{"compound": "gas-phase addition reaction of OsO₄ with NH₃ giving OsO₃(NH₂)(OH)", "method": "ωB97X-D3(BJ)", "Hirshfeld charge on the Os in the product [e]": 0.89}